Simulation summary

Q: What does HSE06 + SOC give for holes in rhombohedral BiCaO3 (R3, no. 146)?
A: The maximum PF/τ at 300 K is 28 ×10¹⁰ W/(m K² s), the maximum PF/τ at 600 K is 44 ×10¹⁰ W/(m K² s) and the maximum PF/τ at 900 K is 51 ×10¹⁰ W/(m K² s).

Task: estimate the r2SCAN+rVV10 result for monoclinic HfPbTl2S4 (C2/c, no. 15) (300 K).
Answer: Λ_median of heat-carrying phonons 21 nm, median vg (heat carriers) 1.4 km s⁻¹ and thermal-conductivity-weighted median phonon lifetime 14 ps

Q: What does r2SCAN+rVV10 give for orthorhombic dihydrogen sulfide (Pbcm, no. 57)?
A: The vibrational Helmholtz free energy at 50 K is 156 meV per atom, the vibrational Helmholtz free energy at 100 K is 154 meV per atom, the vibrational Helmholtz free energy at 200 K is 141 meV per atom, the vibrational Helmholtz free energy at 298 K is 123 meV per atom, the vibrational Helmholtz free energy at 600 K is 38 meV per atom and the vibrational Helmholtz free energy at 1000 K is -119 meV per atom.

Task: estimate the DFT-r2SCAN result for Li2BaSiO4 (P63cm).
Answer: maximum Pockels coefficient r_max 1.30 pm/V, maximum n³r 6.49 pm/V and highest n³r normalized by the relative permittivity in the field direction 0.65 pm/V